With r²SCAN+rVV10, we obtain for MnCoS₂ (P-4m2) a calculated band gap of 0.00 eV.
Calculations on V₅P₃N (P6₃/mcm) with DFT-LDA yield a density of states within about 0.4 eV of the Fermi level of 0.836 states/eV per atom.
Calculations on an atomically thin sheet of InTe (indium monotelluride) with DFT (r2SCAN) yield a calculated widest gap near the Fermi level of 1.764 eV and a calculated gap between filled and empty levels of 1.764 eV.
Calculations on AuBiSbF₁₂ (P1) with r²SCAN+D3(BJ) yield a mean distance from Bi to its 6 nearest neighbours of 2.049 Å.
With DFT (PBEsol), we obtain for the (100) surface of MgNi2Si2 (I4/mmm) (7.6 Å film) a work function of 4.67 eV.
Calculations on the (100) surface of In3SnBi (C2/m) (11.4 Å film) with hybrid DFT (HSE06) yield a work function of 4.03 eV.
Calculations on the (010) surface plane of BeHgZnTe₃ (Imm2) (8.5 Å thick layer) with MS1 yield an electron affinity of 3.63 eV.
With vdW-DF, we obtain for neutral antisite Pd on the Hf sublattice (14-fold site) in Hf₂Pd (Fd-3m) (simulation box of 24 atoms) a density of states within about 0.4 eV of the Fermi level of 1.040 states/eV per atom.